Formula, Space group, System, Theory, Remark, Result
Zr3TiC2Sn2, "P3m1, no. 156", +1.2% uniaxial strain along [11-20], HSE, -, calculated band gap E_g 0.0 eV
Ge6SSe3Te2, "P3m1, no. 156", -, HSE, doubtful: the result may have an error that comes from the set-up or the analysis, maximum distance from Ge to its first-shell neighbors 3.128 Å
γ-TiAl, "P4/mmm, no. 123", +1.5% uniaxial strain along [110], r²SCAN, -, mean atomic volume 16 Å^3/atom
YScOS2, "P4/nmm, no. 129", -, MS0, -, mean atomic volume 19 Å^3/atom